compound  symmetry  system  functional  remark  result
AuCu4 (110) surface  I4/mmm  3.8 Å thick film  DFT-HSE06  -  electronic density of states near the Fermi level (within about 0.2 eV) 0.272 states/eV per atom
Sr2ScO3Cl  P4/nmm  -  HSEsol  -  computed minimum direct band gap 5.585 eV
Mg6ZnAl  C2/m  neutral vacant Mg site (next to 2 Al, 8 Mg and 2 Zn), periodic cell with 32 atoms  SCAN  -  electronic density of states near the Fermi level (within about 0.4 eV) 0.386 states/eV per atom
SrCaSn  -  (110) film, about 11 Å thick, with Mg for the outermost Ca  DFT-HSE06  -  computed minimum direct band gap 0.822 eV
Hf2RuRh  P4/mmm  -  BLYP  -  electronic density of states near the Fermi level (within about 0.2 eV) 0.763 states/eV per atom; Fermi-surface average of v_F 3.870 10⁵ m/s; Voigt–Reuss–Hill shear modulus 48.31 GPa; modulus of elasticity (Hill average) 132.8 GPa; elastic stiffness c11 245.4 GPa; elastic stiffness c12 132.7 GPa
MnCoGe  P31m  neutral vacant Co site, periodic cell with 27 atoms  DFT-PBEsol  -  mean outward displacement of first-shell atoms from the defect site -0.039 angstrom; largest host-atom relaxation distance 0.518 angstrom
Sn3Ge4SeTe6  R3m  P incorporated on the Se sublattice, substitution level 1/4  DFT-r2SCAN  -  energy of substitution 1.1 eV
Ga6P5As  P-4m2  S incorporated on the P sublattice (site 3 of 3), substitution level 1/20  DFT-r2SCAN  -  a 3.895 angstrom; unit cell dimension c 16.35 angstrom; average of the 4 shortest interatomic distances from the doping site 2.445 angstrom; ΔV/V (per-atom volumes) 0.184 %
ZrSn3Se8  P2/m  ultrathin sheet, 1-layer-thick film  MACE-MPA-0 (machine-learned potential)  doubtful: it includes the strain energy of another functional's geometry  formation enthalpy -0.6 eV per atom
Ca3Zn2As4  C2/m  Ga incorporated on the Zn sublattice, substitution level 1/8  DFT-PBEsol  -  electronic density of states near the Fermi level (within about 0.4 eV) 0.129 states/eV per atom
MoNiCu2 (110) surface  P4mm  7.3 Å thick film  DFT-HSE06  -  work function 4.2 eV
Ti3GaC  Cmcm  -  SevenNet-l3i5 (machine-learned potential)  -  bulk modulus B_0 114 GPa
ordered Cs0.8K0.2Au (110) surface  P4/mmm  11.7 Å thick film  DFT-HSE06  doubtful: it includes the strain energy of another functional's geometry  E_surf 0.1 J/m2
Gd2CCl  R-3m  (11-20) surface, 3.6 Å film  DFT-r2SCAN  -  E_surf 1.0 J/m2
Cu2ZnSiS4  Pmn21  O incorporated on the S sublattice (site 2 of 3), substitution level 1/16  SevenNet-0+D3(BJ) (machine-learned potential)  -  energy of substitution -1.3 eV
Sr2AgCu3P4  C222  Au incorporated on the Cu sublattice (5-fold site), substitution level 1/9  r2SCAN+rVV10  -  energy of substitution 0.4 eV
GeSi7C7Sn  Cm  neutral antisite Si on the C sublattice (site 2 of 7), vs. pure elements, 48 atoms/cell  DFT-HSE06  doubtful: it includes the strain energy of another functional's geometry  defect formation energy 2.9 eV
W2Mn4GeSi  P4/mmm  -  r2SCAN+rVV10  -  cell volume per atom 12 Å^3/atom
SnPbGe4Si10  Amm2  -  B3LYP  doubtful: it includes the strain energy of another functional's geometry  mixing energy relative to SnGe2Si5 and PbGe2Si5 in the I-42m structure 0.385 meV/atom
Nb2Cr3Al  R-3m  neutral vacant Nb site, vs. pure elements, 24 atoms/cell  DFT-HSE06  doubtful: it includes the strain energy of another functional's geometry  defect formation energy 5.3 eV
La2Ni4GaSi3  P-4m2  neutral antisite La on the Ni sublattice (site 3 of 3), vs. pure elements, 30 atoms/cell  DFT-PBEsol  -  defect formation energy 2.8 eV
Ta2W2MoRu5  P2/m  neutral vacant Ta site, vs. pure elements, 30 atoms/cell  WC  doubtful: it includes the strain energy of another functional's geometry  defect formation energy 2.0 eV
RbSbTe2 (11-20) surface  R3m  4.4 Å thick film  DFT-r2SCAN  doubtful: it includes the strain energy of another functional's geometry  E_surf 0.1 J/m2
Sn4AsTe7  P-3m1  S incorporated on the Te sublattice (site 4 of 4), substitution level 1/21  DFT-r2SCAN  doubtful: it includes the strain energy of another functional's geometry  energy of substitution 0.2 eV